Simulation summary

HISS run on α-quartz SiO2 [P3221], hydrogen interstitial defect, net spin 0 μB at charge +1 and 1 μB at charge 0 (remark: one charge is never the lowest (negative U); one vibration describes it poorly; from an extrapolated curve; such values missed their lab check) finished: electron–phonon coupling strength (Huang–Rhys factor) in charge state 0, from the geometry of charge state +1 = 120